At the DFT-HSE06 level, S on O's site in bixbyite In2O3 (Ia-3) (charge +3, spin 1/2, about C1 symmetry, nucleus: In with 5 O at 2.07 to 2.20 Å and 1 S at 2.61 Å, 2.61 Å from the atom with the most spin) (remark: this charge is never the stable one) shows a NQCC of ¹¹⁵In of 160 MHz, an EFG asymmetry (Vxx − Vyy)/Vzz of 0.31, an integrated spin magnetization in the atom's Voronoi volume of -0.003 electrons, a s-orbital spin population in the atom's PAW sphere of -0.003 electrons, an integrated p spin density inside the atomic PAW sphere of -0.003 electrons and a d contribution to the site's PAW-sphere spin magnetisation of 0.001 electrons.

At the DFT-HSE06 level, oxygen-site nitrogen (N_O) in monoclinic indium gallium zinc oxide (InGaZnO₄) (P2/m) (Ga and Zn ordered in rows, charge +1, spin 1, on the O site with 2 Ga and 2 Zn at a mean 1.99 Å, about Cs symmetry, nucleus: In with 6 O at 2.14 to 2.21 Å, 4.59 Å from the atom with the most spin, mean of 2 alike) (remark: this charge is never the stable one) shows a NQCC of ¹¹⁵In of 144 MHz, an EFG asymmetry (Vxx − Vyy)/Vzz of 0.69, an integrated spin magnetization in the atom's Voronoi volume of 0.000 electrons, a s-orbital spin population in the atom's PAW sphere of -0.001 electrons and a d contribution to the site's PAW-sphere spin magnetisation of 0.001 electrons.